formula & space group & functional & atomic volume [Å^3/atom] \\
\hline
NbMoAl$_{2}$ & #99 & TM & 16.1 \\
RaIrPtSe$_{2}$O$_{4}$ & #5 & r²SCAN & 19.3 \\
BeNaAgSiSe4 & I-4 & GGA-PBEsol & 22.5 \\
VPt$_{4}$ & #87 & PET-OMAD-S (machine-learned potential) & 14.5 \\
Ti$_{8}$N$_{3}$O$_{2}$ & #12 & MACE-MPA-0 (machine-learned potential) & 11.5 \\
NiCu$_{2}$Zn$_{3}$ & #164 & PET-OMat-S (machine-learned potential) & 12.6 \\
Ca$_{3}$AuIn$_{3}$SiGe & #174 & PET-MAD-S 1.6 (machine-learned potential) & 23.3 \\
Nb$_{5}$Ir$_{4}$Pd & #123 & r²SCAN & 15.9 \\